Crystal & Symmetry & Method & Result \\
\hline
rhombohedral Co9Ni & R-3m & DFT (r2SCAN) & formation energy 0.0 eV/atom \\
monoclinic NbO4Tl & P2/c & DFT (r2SCAN) & density 7.80 g/cm³; energy above competing phases -28 meV/atom; cohesive energy 5.35 eV/atom \\
trigonal CuScSe2 & P3m1 & hybrid DFT (HSE06) & calculated band gap 1.6 eV \\
SrMgMn3Te5 & C2221 & DFT (r2SCAN) & net magnetic moment 0.0 μB/atom \\